- the reaction TiCl4* → TiCl3* + Cl* on Al-terminated γ-TiAl(110) precovered with 6.6 C2H5 per nm², 1.37 nm² cell: optB88-vdW//rev-vdW-DF2 (remark: the same calculation in rev-vdW-DF2 missed its lab check on clean surfaces' barriers; the saddle has no imaginary mode on a rigid slab; the surface itself rearranges; the layer rearranges into a higher form than its reference, and a lower one may exist; may include a further rebuilding of the surface) ETS relative to the gas-phase reactant 1.05 eV
- a shorted capacitor of tetragonal (P4mm) PbTiO3 (001) between Ru-ended RuAl(001) electrodes, 16 cation planes thick, ending in TiO2 below and PbO above, CsCl-type RuAl strained to fit the film, abrupt single-domain model, polarized away from the top interface: LDA on r²SCAN+rVV10 geometries (remark: the same calculation in HSE06 missed its lab check; the electrode is strained by up to 8.0%; carriers spilled into the film in r2SCAN+rVV10, so barriers and fields reflect a pinned band edge, not the interface) Φn (P pointing away from the interface) 0.25 eV, Schottky barrier for electrons ΦBn (P toward the contact) -0.24 eV, Φp (P pointing away from the interface) 1.37 eV, hole barrier Φh at the interface with positive bound polarization charge 1.85 eV
- Ir (iridium) (No. 225), (111) cleavage with Ti replacing Ir atoms at the fracture plane, Ti coverage 3.91 atoms nm⁻² or 1 per 4 primitive 1×1 cells, no net cell charge, cleavage through a 2.22 Å interlayer gap, Ti on the relaxed free surface after separation: r2SCAN work function φ (of the face with Ti) 5.27 eV
- a-InGaO (In:Ga = 1:2), O atom (bonded to 3 Ga; 2.37 Å from the defect) at an O vacancy holding one H (charge -1; as H on metal; the missing O was bonded to 1 In and 3 Ga; nearest metals Ga at 1.4 Å, Ga at 2.0 Å, Ga at 2.3 Å, In at 3.1 Å and Ga at 3.3 Å): r2SCAN (remark: not checked against measurements; a learned potential made the glass; metals trap two of the electrons, and in HSE06 such forms are almost never as stable as charge +1; without the cell's charged background, about 0.2 eV higher per unit of positive charge; with the core hole its sign may differ) O 1s XPS binding energy shift (initial-state approximation) referenced to the mean of all O sites in the defect-free film 0.24 eV, initial-state O 1s core-level binding energy shift relative to the same atom in the defect-free structure 0.35 eV
- the aqueous cleavage of the Si-O bond of Si(CH3)2(OH)-OSiH3 (a cluster model of a low-k organosilicate) by OH⁻ with N(CH3)4⁺, 3 further explicit waters, etchant at 1 mol/L, its parts already together, associative path: PBE0-D3(BJ)/SMD//B3LYP-D4 (remark: this method missed its lab check) free energy of the pre-reaction complex with respect to the isolated reactants at 25 °C -11.4 kJ mol⁻¹, Gibbs free energy of the first transition state (Si-O bond formation) relative to the separated reactants at 25 °C 58.4 kJ mol⁻¹, relative Gibbs energy of the intermediate adduct (25 °C, separated reactants taken as zero) 50.0 kJ mol⁻¹, ΔG_TS2 relative to the free reactants (Si-O breaking, T = 25 °C) 56.9 kJ mol⁻¹, relative Gibbs energy of the post-reaction complex (25 °C, separated reactants as zero) -14.1 kJ mol⁻¹
- a Si vacancy with added 2 H near the interface of nitrided SiO2 on 4H-SiC(11-20), 2.2 Å into the 4H-SiC from interface 1: HSE06 (remark: one site in one model) net spin magnetic moment in charge state -2 0.00 μ_B
- Ti (titanium) (No. 194), Ni impurity: optB86b-vdW on r²SCAN geometries (remark: the same calculation in r2SCAN missed its lab check) equilibrium activation energy for diffusion by the interstitial mechanism, relative to its most stable site 1.38 eV
- H/Si(111) surface, H-covered everywhere but the reaction site, reaction F* + H* → HF(g) (recombinative desorption) at two neighbouring top atoms (Si-F and Si-H), 1.15 nm² supercell: HSE06-D3(BJ)//r²SCAN+rVV10 (remark: not checked against measurements) ΔE_rxn (separated products) 3.17 eV
- pristine aluminum (111) substrate, C atom (bonded to H, 2 C and Co; one of 2 alike) of intact adsorbed CoCp(CO)2, coverage 0.91 × 10¹⁴ cm⁻²: r²SCAN on r²SCAN+rVV10 geometries (remark: partly dissociated, with a bond stretched by over 18%) C Bader charge (ground state) -0.19 e, final-state partial charge on C from Bader analysis, including the charge of the core hole -1.21 e, change in adsorbate Bader electron population from the ground state to the core-hole state (overestimates electron transfer) 0.72
- surface reaction SiH2Cl2_ad → SiH2Cl_ad + Cl_ad on Si-terminated NbSi2(10-12) in the presence of 6.5 coadsorbed Br per nm², supercell area of 1.53 nm²: RPBE//rev-vdW-DF2 (remark: the surface itself rearranges; the layer rearranges into a higher form than its reference, and a lower one may exist; only an estimate, as no saddle converged; it binds differently on the clean surface) change in transition-state energy from the clean surface, with both energies relative to the gas 2.04 eV
- diamond(111), with one H on each top C atom, after adsorbing 18.3 O per nm², 0.88 nm² cell: r²SCAN+rVV10 (remark: from a provisional projection) mean ICOHP of the O–C bonds of added O with 1 C and 1 H neighbors -12.00 eV, avg. O–C ICOBI, added O coordinated by 1 C and 1 H atoms 0.96, mean ICOHP(O–H) for added O with 1 C and 1 H neighbours -8.98 eV, mean O–H BO from ICOBI for added O bound to 1 C and 1 H 0.67
- wurtzite GaN (P63mc), Li on Ga's site next to O on N's site, net spin 1 μB at charge 0 and 0 μB at charge -1: HSE06 (0/1-) defect level above the top of the valence band 0.72 eV, (0/1-) defect level below the bottom of the conduction band 2.49 eV
- second intermediate formed during Si–N scission of the Si3N4 model cluster Si(OH)F2-NHSiH3 by H2PO4⁻ in water, 3 further explicit waters, etchant at 1 mol/L, associative path; at this point: adduct: ωB97M-V/SMD//B3LYP-D4 Wiberg bond index of the Si–N bond to the leaving group 0.43, IAO net charge q(Si) of the central atom 1.95 e, intrinsic atomic orbital (IAO) charge of the departing nitrogen -0.95 e
- molybdenite (molybdenum disulfide) (No. 194), sulfur monovacancy, spin magnetic moments of 0 and 1 μB in charge states 0 and -1, respectively: r2SCAN (remark: may be a broken-symmetry spin state; such values missed their lab check) Franck–Condon shift dFC in charge state 0, from the geometry of charge state -1 0.08 eV, dimensionless Huang–Rhys coupling constant S for the defect relaxing in charge state 0 from its charge -1 geometry 3.6, ħω_eff, charge state q = 0, along the 0/-1 configuration coordinate 21 meV, Franck–Condon shift dFC in charge state -1, from the geometry of charge state 0 0.08 eV, dimensionless Huang–Rhys coupling constant S for the defect relaxing in charge state -1 from its charge 0 geometry 3.7, ħω_eff, charge state q = -1, along the 0/-1 configuration coordinate 21 meV
- H diffusion along the Σ7 (0001) twist grain boundary in hcp Ru: r2SCAN (remark: this method missed its lab check) activation energy Q for diffusion parallel to [3-1-20], incl. any defect formation 0.60 eV, activation energy Q for diffusion parallel to [-15-40], incl. any defect formation 0.60 eV, activation energy in the easiest direction minus the bulk value 0.09 eV, activation enthalpy of s·δ·Dgb relative to volume diffusion, lowest-energy direction -0.12 eV
- gaseous SnMe2(NH2), name: amidodimethyltin: binary-encounter-Bethe (BEB) theory on G0W0 levels//ωB97X-D3(BJ) (remark: not checked against measurements) electron energy at the peak of the ionisation cross section 65 eV
- Ga2O3 in the amorphous state, O atom (of a hydroxyl; neighbours Ga at 1.87 Å (which has 4 O), Ga at 2.22 Å (5 O); H at 0.969 Å; 0.97 Å from the defect) at interstitial H (charge +1; as a hydroxyl; nearest metals Ga at 2.4 Å, Ga at 2.7 Å, Ga at 3.1 Å, Ga at 3.3 Å and Ga at 3.3 Å): r2SCAN (remark: such values missed their lab check; a learned potential made the glass; the sign means little, as η is near 1) nuclear quadrupole coupling constant C_Q of ¹⁷O -6.72 MHz, quadrupolar asymmetry 1
- transition state for P diffusion into Si/Ti-terminated TiSi(210), axes b < c < a, 1.0 P atoms/nm², between its most stable site up to 2.15 Å deep and that 2.15 to 4.3 Å deep: rev-vdW-DF2 (remark: the saddle leads to a state with a displaced host atom) vibrational wavenumber of P in the frozen host (lower of two modes normal to the path) 359 1/cm, higher of the two P vibrational frequencies perpendicular to the path (host atoms fixed) 469 1/cm
- MoP (molybdenum phosphide) (No. 187), zinc at an interstitial site: r2SCAN (remark: not checked against measurements) heat of solution of Zn from bulk zinc 4.48 eV
- gaseous MnF4, name: manganese tetrafluoride: binary-encounter-Bethe (BEB) theory on G0W0 levels//ωB97X-D3(BJ) (remark: not checked against measurements) k_ion (Maxwellian electrons, kBT = 2 eV) 1.9e-17 m³/s, k_ion (Maxwellian electrons, kBT = 3 eV) 3.3e-16 m³/s, k_ion (Maxwellian electrons, kBT = 5 eV) 3.9e-15 m³/s, k_ion (Maxwellian electrons, kBT = 10 eV) 3.2e-14 m³/s
- PtSi (platinum silicide) (No. 62), MnP-type cell with c > a > b, [100] shear loading on (010), otherwise stress-free: r2SCAN (remark: in r2SCAN the structure is unstable, or nearly so, even before it's strained; the structure may change to another form before the highest stress) elastic strain energy per atom at a shear strain of 30.6% 122.6 meV per atom, elastic strain energy per atom at a shear strain of 31.5% 127.1 meV per atom, elastic strain energy per atom at a shear strain of 35% 147.4 meV per atom, elastic strain energy per atom at a shear strain of 38.5% 170.8 meV per atom, elastic strain energy per atom at a shear strain of 42% 197.1 meV per atom
- reaction Al(CH3)3* → Al(CH3)2* + CH3* on Al-terminated RuAl(100) precovered with 2.5 Me-amd per nm², 1.61 nm² cell, Me-amd: N,N'-dimethylacetamidinate: RPBE//rev-vdW-DF2 (remark: the layer rearranges into a higher form than its reference, and a lower one may exist; the clean surface's cell may differ in width) change in transition-state energy from the clean surface, with both energies relative to the gas 1.63 eV
- sphalerite-type AlN with In and Y occupying 8.33% and 8.33% of the cation sublattice, respectively, zero pressure, one Al40In4Y4N48 SQS: r²SCAN+rVV10 effective coordination of Al atoms 4.0, average bond length of Al 1.904 Å, effective coordination of Y atoms 4.0, average bond length of Y 2.190 Å, effective coordination of In atoms 4.0, average bond length of In 2.131 Å
- amorphous In-Ga oxide (In:Ga = 3:1), O atom (neighbours Ga at 1.87 Å (which has 5 O), In at 2.17 Å (5 O), In at 2.21 Å (6 O), In at 2.30 Å (5 O); 2.55 Å from the defect) at an O vacancy holding two H (charge 0; as two H on metals; the missing O was bonded to 3 In and 1 Ga; nearest metals In at 2.1 Å, Ga at 2.2 Å, In at 2.3 Å, In at 2.4 Å and In at 3.3 Å): r2SCAN (remark: such values missed their lab check; a learned potential made the glass) nuclear quadrupole coupling constant C_Q of ¹⁷O -2.27 MHz, quadrupolar asymmetry 0.68
- amorphous In-Ga-Zn oxide (In:Ga:Zn = 1:2:1), Ga atom (bonded to 4 O; 3.67 Å from the defect) at an O vacancy holding one H (charge -1; as H on metal; the missing O was bonded to 1 In, 1 Ga and 1 Zn; nearest metals Ga at 1.6 Å, Zn at 1.7 Å, In at 2.5 Å, Zn at 3.2 Å and Ga at 3.2 Å): r2SCAN (remark: such values missed their lab check; a learned potential made the glass; metals trap two of the electrons, and in HSE06 such forms are almost never as stable as charge +1) nuclear quadrupole coupling constant C_Q of ⁷¹Ga -21.6 MHz, quadrupolar asymmetry 0.70
- SiO2 on polar GaN surfaces, N atom (bonded to 1 Ge at 1.89 Å and 3 Ga at 1.91 to 1.98 Å; bonded to the added Ge; 1.6 Å into the GaN from the interface at the Ga face (0001) of GaN) at a Ga dangling bond (backed by three N) with Ge in place of the Ga (charge +1; spin moment 1 μB; 0.7 Å into the GaN from the interface at the Ga face (0001) of GaN) in a stack: r²SCAN ΔSCF on HSE06 geometries (remark: atoms' shifts narrowly missed their lab check; one small model of the interface; the mean of any spin-split line) N 1s XPS peak shift towards higher binding energy from the mean peak position inside defect-free GaN 0.50 eV
- amorphous 2:1:3 indium-gallium-zinc oxide, O atom (bonded to 2 In and 1 Ga; 2.82 Å from the defect) at an O vacancy holding two H (charge 0; as two H on metals; the missing O was bonded to 2 In and 2 Zn; nearest metals In at 2.2 Å, In at 2.2 Å, Zn at 2.4 Å, Zn at 3.1 Å and Zn at 3.1 Å): r2SCAN (remark: such values missed their lab check; a learned potential made the glass) nuclear quadrupole coupling constant C_Q of ¹⁷O 3.77 MHz, quadrupolar asymmetry 0.40
- AlSc (No. 221), V_Al–He complex, He neighbors: 8 Sc + 6 Al, incl. vacancy formation energy, μ(He) from He(g), μ(Al) from elemental Al: PBEsol on rescaled r²SCAN geometries (remark: not checked against measurements) dissolution energy neglecting zero-point vibrations 3.02 eV, heat of solution with the ZPE correction calculated in r2SCAN 3.06 eV
- amorphous In-Ga oxide (In:Ga = 1:5), Ga atom (bonded to 4 O at 1.82 to 1.89 Å) (the 2nd highest in coupling of 4 such), defect-free, quenched sample 4: r2SCAN (remark: such values missed their lab check; a learned potential made the glass) nuclear quadrupole coupling constant C_Q of ⁷¹Ga 14.1 MHz, quadrupolar asymmetry 0.49
- amorphous In-Ga-Zn oxide (In:Ga:Zn = 5:1:6), O atom (bonded to 1 In and 3 Zn; 3.91 Å from the defect) at an O vacancy (charge 0; the missing O was bonded to 3 In and 1 Zn; nearest metals Zn at 1.6 Å, In at 2.1 Å, In at 2.3 Å, In at 2.8 Å and In at 2.9 Å): HSE06 on r²SCAN geometries (remark: such values missed their lab check; a learned potential made the glass) nuclear quadrupole coupling constant C_Q of ¹⁷O -1.45 MHz
- a-GaZnO (Ga:Zn = 5:1), Ga atom (neighbours O at 1.82, 1.84 and 1.95 Å; H at 1.55 Å; nearest metal Ga at 3.12 Å; 1.55 Å from the defect) at an O vacancy holding one H (charge +1; as H on metal; the missing O was bonded to 3 Ga; nearest metals Ga at 1.8 Å, Ga at 2.1 Å, Ga at 2.9 Å, Ga at 3.1 Å and Ga at 3.7 Å): r2SCAN (remark: not checked against measurements; a learned potential made the glass; includes a lasting rearrangement of the glass; without the cell's charged background, about 0.2 eV higher per unit of positive charge; with the core hole its sign may differ) Ga 1s XPS binding energy shift (initial-state approximation) referenced to the mean of all Ga sites in the defect-free film -0.14 eV, initial-state Ga 1s core-level binding energy shift relative to the same atom in the defect-free structure -0.19 eV
- Si3H8(ads) → SiH3SiH2SiH2(ads) + H(ads) on Si-terminated CoSi2(111), iPr-amd-precovered at 1.3 nm⁻², 1.49 nm² cell, iPr-amd: N,N'-diisopropylacetamidinate: RPBE//rev-vdW-DF2 (remark: not checked against measurements) surface reaction energy ΔE, each adsorbate in its own cell 0.46 eV